- amorphous In-Ga-Zn-O (In:Ga:Zn = 2:1:3), Zn atom (bonded to 4 O; 3.77 Å from the defect) at interstitial H (charge -1; as a hydroxyl; nearest metals Zn at 2.5 Å, Ga at 2.7 Å, Zn at 2.7 Å, In at 2.9 Å and In at 2.9 Å): r2SCAN meta-GGA (remark: such values missed their lab check; a learned potential made the glass; it may ionize in a larger cell; metals trap two of the electrons, and in HSE06 such forms are almost never as stable as charge +1; includes a lasting rearrangement of the glass) C_Q(⁶⁷Zn) 31.3 MHz, quadrupolar asymmetry parameter η_Q 0.19
- Mg/Sn co-substituted wurtzite GaN with cation-site fractions of 12.5% Mg and 12.5% Sn, zero stress, one Ga₃₆Mg₆Sn₆N₄₈ special quasirandom structure (SQS), single-domain: r2SCAN meta-GGA (remark: not checked against measurements) piezoelectric stress constant e33 0.98 C m⁻², piezoelectric stress constant e31 -0.47 C m⁻², piezoelectric stress constant e15 -0.31 C m⁻², e31,f piezoelectric coefficient of a substrate-clamped film -0.74 C m⁻²
- α-cristobalite SiO₂(101) surface with 4.9 single silanol groups per nm², band of the bend of OH bonded to Si (mixed with the Si-O stretch of OH bonded to Si; motion of the slab's own bonds; the 3rd highest in wavenumber of 3 such; 2 modes per cell) at the reacting site before the step Hf-O-H* + HfCl4 → Hf-O-HfCl3* + HCl (earlier: HfCl4 binds at O-H and loses Cl as HCl, then H2O replaces the grafted group's Cl with OH, releasing HCl (three times)), simulation cell of 1.6 nm²: rev-vdW-DF2 (remark: not checked against measurements) infrared band strength per cell for out-of-plane polarisation 0.4 km/mol
- wurtzite CdSe, space group P6₃mc (No. 186), doped with Ga at 2.78% of the Cd sites (4.9×10^20 cm^-3), ordered doping with neutral centers, lattice parameters constrained to undoped r2SCAN+rVV10 values, excluding spin-orbit coupling: HSE06 on r²SCAN geometries (remark: not checked against measurements) impurity scattering potential for electrons (rms matrix element times cell volume) at q = 0.45 Å⁻¹ and 0.98 eV from the conduction band edge 240 eV Å³
- adsorbate-free rutile-type TiO₂(110), ordered monolayer of the phosphonic acid C11H26NO3P (R-PO(OH)2 → RPO3H* + H*, R = 11-aminoundecyl, H* on a surface anion): BEEF-vdW on rev-vdW-DF2 geometries (remark: this kind of calculation missed its lab check; sensitive to the slab's thickness; at one density or more, not every molecule is bonded to the surface; at one density or more, protons moved, so the layer isn't quite the equation's product) packing density with the lowest energy per molecule among 2.61, 3.49 and 5.23 2.61 molecules/nm²
- hydroxylated bixbyite In2O3(111), with 3.4 bridging OH per nm², reaction OH* + MeOH → OMe* + H2O (surface group's replacement), 1.78 nm² cell: transition-state theory on rev-vdW-DF2//r²SCAN+rVV10 (remark: not checked against measurements; the barrier may be largely the molecule's release from another site; the products lie above the transition state) log10(rate/s⁻¹) per free site from the gas at 1 Torr, 400 °C 4.6, log₁₀ of the first-order rate constant for reaction from the adsorbed state, in s⁻¹, at 100 °C 6.0, log₁₀ of the first-order rate constant for reaction from the adsorbed state, in s⁻¹, at 200 °C 7.4, log₁₀ of the first-order rate constant for reaction from the adsorbed state, in s⁻¹, at 300 °C 8.3, log₁₀ of the first-order rate constant for reaction from the adsorbed state, in s⁻¹, at 400 °C 9.0
- hydroxylated β-Ga₂O₃(010) with 5.8 terminal and 5.8 bridging OH/nm², reaction O-H* + SnCl4 → O-SnCl3* + HCl (first ligand exchange), surface supercell of 1.37 nm²: RPBE//r²SCAN+rVV10 (remark: r2SCAN+rVV10 missed its lab check on barriers) E_a from the adsorbed state 1.30 eV, apparent activation energy (TS relative to the separated reactants) 1.11 eV, reverse barrier from the adsorbed products 0.17 eV
- C (carbon) in Fd3̄m, no. 227, hafnium substitutional (Hf_C), charge -1, spin 1/2, about D2d symmetry, nucleus: C with 3 C at 1.49 Å and 1 Hf at 1.92 Å, 1.92 Å from the atom with the most spin, mean of 4 alike: r²SCAN on HSE06 geometries (remark: in a test radical the isotropic part was over 25% off the all-electron value) carbon-13 contact hyperfine coupling -7.42 MHz, anisotropic ¹³C HFC A_aniso (A∥ = A_iso + 2A_aniso) -0.42 MHz
- pristine Pd(111), Zn atom (in C2H5Zn; bonded to C, and to 3 Pd of the surface) of the adsorbed product of the step ZnEt2 → ZnEt* + Et*, areal coverage of 0.95 per square nanometer: RPBE ΔSCF on r²SCAN+rVV10 geometries (remark: its lab check passed, but had no case like this; its calibration, in a metal, may not carry over; the product may have lower forms) Zn 2p3/2 binding energy (referenced to the Fermi level, calibrated to one measured line) 1020.76 eV
- amorphous oxide of In and Zn in the atomic ratio 2:1, In atom (bonded to 5 O; 3.85 Å from the defect) at an O vacancy with one H 3.3 Å away (charge -1; as H on metal; the missing O was bonded to 3 In and 1 Zn; the metals nearest to the vacant site are In at 1.8 Å, In at 1.9 Å, In at 2.0 Å, In at 3.4 Å and In at 3.5 Å): r2SCAN meta-GGA (remark: such values missed their lab check, which had only other elements; a learned potential made the glass; metals trap two of the electrons, and in HSE06 such forms are almost never as stable as charge +1) ¹¹⁵In NQCC (C_Q) 182 MHz, quadrupolar asymmetry parameter η_Q 0.41
- reaction Ir(MeCp)(cod)* → Ir(cod)* + (MeCp)* on Ir(111) precovered with 5.0 O per nm², 1.61 nm² cell, cod: 1,5-cyclooctadiene: r²SCAN+rVV10//rev-vdW-DF2 (remark: the same calculation in rev-vdW-DF2 missed its lab check on clean surfaces' barriers; the barrier may be too high, as the path starts above the reactants' lowest state; the saddle is mainly another motion than the bond's breaking) intrinsic activation energy of the surface step, from the adsorbed reactant 0.99 eV
- bare Mo(110) surface, band of the B-Cl stretch of Cl bonded to B and two Mo (mixed with the Mo-B stretch of B bonded to two Cl and three Mo; B-Cl stretch of Cl bonded to B and Mo; one mode per cell) at the reacting site after the step BCl3 → BCl2* + Cl*, simulation cell of 1.1 nm²: DFT (PBEsol) (remark: such values missed their lab check in r2SCAN+rVV10; the product may have lower forms) harmonic frequency 560 cm-1
- InP (indium phosphide), copper substitutional on indium (Cu_In): r²SCAN+rVV10 Q_Bader(Cu), q = -1 0.36 e, Q_Bader(Cu), q = -2 0.30 e
- TaN (tantalum nitride) in P6̄m2, no. 187, lanthanum substitutional on tantalum (La_Ta), element-rich limits at μ_i = μ_i(pure element) or where a vacancy formation energy reaches zero, other compounds neglected: PBEsol on r²SCAN geometries (remark: not checked against measurements; a structure wasn't relaxed in its final electronic state; may not be converged with the cell's size) La impurity formation energy in the Ta-rich limit, referenced to bulk La 4.67 eV, La impurity formation energy in the N-rich limit, referenced to bulk La 2.00 eV
- H at a subsurface interstitial site of Ti(0001), H areal density 1.9 nm⁻², energetically preferred site in the top 2.15 Å of the solid: r²SCAN+rVV10 on rescaled rev-vdW-DF2 geometries (remark: the same calculation in rev-vdW-DF2 missed its lab check on pure metals; magnetic, but relaxed without spin) reaction energy ΔE for 1/2 H₂(g) → absorbed H (ΔE < 0 exothermic) -0.62 eV, energy relative to adsorbed H 0.64 eV
- fluorinated monoclinic HfO2(-111), with 18.3 F per nm², surface O atom (bonded to 3 Hf, and to O of the adsorbate; 3.1 Å below the adsorbate-free surface's top heavy atom) beside adsorbed atomic O, coverage 0.76 per nm²: r²SCAN ΔSCF on r²SCAN+rVV10 geometries (remark: its lab check passed, but had no case like this; the surface is metastable, as it has a lower form; a bond of the surface opens) O 1s CLS in the initial-state approximation, relative to the substrate peak 2.79 eV
- ferroelectric Pca2_1 Hf₀.₅Zr₀.₅O₂(111) film sandwiched between Ru(0001) electrodes under short-circuit conditions, 6 cation planes thick, ordered alloy, hcp Ru strained to fit the film, abrupt single-domain model, polarization counted from cubic fluorite, with Sr in place of all the outermost cations and 1 O removed for each outermost cation at its top interface, polarized toward the top interface: LDA on r²SCAN+rVV10 geometries (remark: the same calculation in HSE06 missed its lab check; rough, as the potential in the film isn't linear) electron barrier height for polarization directed away from the interface 1.36 eV, Φ_n (P pointing toward the interface) 2.32 eV, hole barrier height for polarization directed away from the interface 2.69 eV, depth of the valence-band maximum below the electrode Fermi level (P toward the interface) 1.73 eV
- wurtzite ZnS with Ca on 33.3% of the cation sites, stress-free, one quasi-random Zn32Ca16S48 cell: HSE06 hybrid DFT (remark: not checked against measurements) unit-cell edge length a 4.084 Å, cell length c 6.357 Å
- amorphous In-Ga-Zn-O (In:Ga:Zn = 3:1:1), Ga atom (bonded to 4 O; 3.25 Å from the defect) at an O vacancy holding one H (charge +1; as H on metal; the missing O was bonded to 3 In; nearest metals In at 2.0 Å, In at 2.1 Å, In at 2.3 Å, Zn at 2.8 Å and Ga at 3.3 Å): r2SCAN meta-GGA (remark: not checked against measurements; a learned potential made the glass; includes a lasting rearrangement of the glass; without the cell's charged background, about 0.2 eV higher per unit of positive charge; with the core hole its sign may differ) initial-state Ga 1s core-level binding energy shift relative to the Ga average in the defect-free film 0.10 eV, initial-state Ga 1s core-level binding energy shift relative to the same atom in the defect-free structure 0.19 eV
- interstitial H near the interface of SiO2 on Si(001) under 1.5% biaxial tension, 1.2 Å into the amorphous SiO2 from interface 1, bonded to 1 Si at charge +1, bonded to 1 H at charge -1: r2SCAN meta-GGA (remark: one site in one model; includes a wider rearrangement of the stack; its rebonding leaves an atom further out short of a bond; the defect moves or rebonds away from this site; the H stays a proton, with its electrons on the stack's own atoms; not converged with the cell's size; its depth differs with its charge; the same calculation in HSE06 missed its lab check) disproportionation energy U_eff for 2 D^q → D^(q+1) + D^(q−1), q = 0 -0.60 eV
- 3C-SiC(001)-2×1, otherwise covered with H, reaction SiH2Cl* + H* → SiH2* + HCl(g) (elimination from an adsorbed fragment; the group's Cl leaves with the other site's H, and its Si atom bonds to that site) at the two atoms of one dimer (Si-SiH2Cl and Si-H), surface supercell of 1.52 nm²: transition-state theory on RPBE//r²SCAN+rVV10 (remark: not checked against measurements; a higher saddle may lie on the way; other bonds change too) log10 k (k in s⁻¹) at 1100 °C 4.7, log10 k (k in s⁻¹) at 1350 °C 6.2, log10 k (k in s⁻¹) at 1600 °C 7.2
- amorphous oxide of In and Zn in the atomic ratio 1:2, In atom (bonded to 6 O; 2.61 Å from the defect) at interstitial H (charge +1; as a hydroxyl; nearest metals Zn at 2.3 Å, In at 2.5 Å, In at 2.6 Å, In at 2.8 Å and In at 2.9 Å): r2SCAN meta-GGA (remark: not checked against measurements; a learned potential made the glass; without the cell's charged background, about 0.2 eV higher per unit of positive charge; with the core hole its sign may differ) initial-state In 1s core-level binding energy shift relative to the In average in the defect-free film 0.02 eV, initial-state In 1s core-level binding energy shift relative to the same atom in the defect-free structure 0.15 eV
- zinc-blende ZnSe in F-43m, Cl on Se's site next to Li on Zn's site, charge 0, atom: Li with 1 Cl at 2.46 Å and 3 Se at 2.48 Å, part of the defect: PBEsol ΔSCF on r²SCAN geometries (remark: such values missed their lab check, which had only other elements) Li 1s core-level binding energy shift relative to substitutional Li on the Zn site in charge state -1 0.97 eV
- NbC in Fm-3m, B migration by the interstitial mechanism: RPBE on rescaled r²SCAN geometries (remark: not checked against measurements) migration energy for three-dimensional diffusion excluding zero-point energy 1.27 eV, activation energy for three-dimensional migration including r2SCAN zero-point energy 1.27 eV
- polar Pca2₁ Hf₀.₅Zr₀.₅O₂ with cation-site La and anion-site Cl fractions of 6.25% and 3.12% respectively, no applied stress, one quasirandom Hf₁₅Zr₁₅La₂O₆₂Cl₂ supercell, single-domain homogeneous reversal by way of the T phase (P4_2/nmc): r²SCAN+rVV10 (remark: not checked against measurements; the tetragonal structure is distorted) polarisation switching barrier 90.7 meV per formula unit, energy of the polarization-reversed state with respect to the starting state, for a fixed dopant arrangement 40.4 meV per formula unit, half the switched polarization along c 52.1 μC/cm²
- gas-phase dissociative electron attachment e⁻ + TiH(iPr)3 → Ti(iPr)3 + H⁻: r²SCAN-D4//ωB97X-D3(BJ) (remark: not checked against measurements) E_th (thermochemical, 0 K) 2.21 eV
- amorphous Ga-Zn oxide (Ga:Zn = 5:1), Zn atom (bonded to 4 O; 3.51 Å from the defect) at interstitial H (charge -1; as H on metal; nearest metals Ga at 1.6 Å, Ga at 2.3 Å, Ga at 2.6 Å, Ga at 3.0 Å and Ga at 3.2 Å): r2SCAN meta-GGA (remark: not checked against measurements; a learned potential made the glass; usually not the lowest form at this charge; without the cell's charged background, about 0.2 eV higher per unit of positive charge; with the core hole its sign may differ) initial-state Zn 1s core-level binding energy shift relative to the Zn average in the defect-free film -0.02 eV, initial-state Zn 1s core-level binding energy shift relative to the same atom in the defect-free structure -0.24 eV
- the reaction ScCp3* → Sc(cyclo[CCHCHCHCH])Cp2* + H* on Al/Sc-terminated Al3Sc(111) precovered with 2.5 CH3CH(CH2)CH3 per nm², 2.03 nm² cell: harmonic transition-state theory on optB88-vdW//rev-vdW-DF2 (remark: the same calculation in rev-vdW-DF2 missed its lab check on clean surfaces' barriers; any barrier to entering the layer is left out; may be too fast, as any rise to the separated fragments isn't counted) log10 of the reactive sticking coefficient at 300 °C, neglecting site blocking by the layer 0.0
- BAs (boron arsenide) in F4̄3m, no. 216, strained along the (110) plane normal, no lateral cell relaxation: r2SCAN meta-GGA small-strain longitudinal modulus 333 GPa
- ordered In₀.₅Ga₀.₅As, recoiling Ga atom, CuAu-type ordered zincblende, As_4 first-neighbour shell, 144 atoms, T = 0 K, direction about 3° from [1̄1̄1̄] and 68° to the closest bond, passing 2.2 Å from the In atom 3.5 Å ahead, one MD run with a 7.57 eV recoil: r2SCAN meta-GGA (remark: not checked against measurements) excess potential energy ΔE_pot over the pristine lattice at the trajectory's highest-energy snapshot 6.56 eV
- interstitial Ag in a-SiCN:H with 39 at.% H, charge state +1, E_F at midgap, averaged over the lowest-energy site of each cell: PBEsol on r²SCAN geometries (remark: not checked against measurements; the glass is a bond-switching model; the glass settled further in some cells) E_sol (ref. bulk Ag) 2.15 eV, dissolution energy with respect to a free Ag atom -0.94 eV
- silicon–oxygen bond rupture by F⁻ together with NH₄⁺ in water for the Si(OSiH₃)(CH₃)₂–OSiH₃ cluster representing a low-k organosilicate, extra explicit H2O: 3, etchant: 1 mol/L, preassociated, mechanism: associative: LC-ωPBE-D3(BJ)/SMD//B3LYP-D4 (remark: this method missed its lab check) Gibbs free energy of the reactant complex relative to the separated reactants at 25 °C 36.0 kJ/mol, Gibbs free energy of the first transition state (Si-F bond formation) relative to the separated reactants at 25 °C 70.7 kJ/mol, free energy of the adduct intermediate relative to the isolated reactants at 25 °C 67.3 kJ/mol, G_rel(TS2) at 25 °C (Si–O bond rupture, isolated reactants = 0) 84.7 kJ/mol, free energy of the product complex with respect to the isolated reactants at 25 °C 60.3 kJ/mol